orthorhombic Ti2Pd3 (Cmcm, #63), (0 1 0) facet, 4.7-Å-thick slab
functional: optPBE-vdW
remark: doubtful: it includes the strain energy of another functional's geometry
surface energy σ: 1.64 J m-2

tetragonal CaPd2GaGe (P4/nmm, #129), neutral Ge on the Pd site (Ge_Pd) (4-fold site), supercell of 30 atoms
functional: optB88-vdW
density of states within about 0.4 eV of the Fermi energy: 0.485 states/eV per atom

monoclinic Ge4Bi3InTe10 (Pm, #6), neutral missing Ge atom (V_Ge) (site 3 of 4), supercell size: 36 atoms, reference: pure elements
functional: r2SCAN
remark: doubtful: it includes the strain energy of another functional's geometry
formation energy: 0.75 eV

rhombohedral LaPd2Ga (R-3m, #166), (11-20) facet, 8.8-Å-thick slab
functional: WC
density of states within about 0.2 eV of the Fermi energy: 0.665 states/eV per atom